a-SiO2 slab with 4.1 surface OH per nm², reaction O-[C8H11O2Si]* + Ru(EtCp)2 → O-Ru(EtCp)* + [C8H11O2Si]EtCp (Ru(EtCp)2 = bis(ethylcyclopentadienyl)ruthenium) at a full inhibitor layer of trimethoxy(phenyl)silane (bound by SiPh(OMe)3 + H* → SiC8H11O2* + CH4O; 2.1 per nm²), 1.45 nm² cell by ωB97M-V//r²SCAN+rVV10 (remark: not checked against measurements; one patch of a glass that a learned potential made; the separated products may be too high; the slab has a lower form) => overall energy change of reaction from isolated reactants to isolated products 3.78 eV
monoclinic HfO2, Cu_i center by hybrid DFT (HSE06) (remark: a lower state may be missing; this method missed its lab check on levels) => zero-phonon line energy E_ZPL for capture of an electron by the defect with charge +2 3.24 eV, relaxation energy E_rel (electron capture, initial charge +2) 1.51 eV, mean phonon energy ħω for electron capture at q = +2 62 meV, classical barrier for nonradiative electron capture in the +2 charge state 0.50 eV, PL band maximum ħω_max for radiative capture of a CBM electron in charge state +2 1.73 eV, emission FWHM at 300 K for electron capture in charge state +2 0.79 eV
Bi adsorbed on free-standing monolayer 1T-ZrSe2 by r²SCAN+rVV10 => equilibrium charge state at midgap 1 e
amorphous InGaZnO4 capped with amorphous SiO2, In atom (bonded to 5 O at 1.98 to 2.43 Å; 3.3 Å from the defect's centre; 0.7 Å into the amorphous SiO2 from the interface) at an O vacancy (charge 0; 1.3 Å into the amorphous InGaZnO4 from the interface) in a stack by hybrid DFT (HSE06) (remark: one small model of the interface; includes a wider rearrangement of the stack) => q_In (IAO, ground state) 1.33 e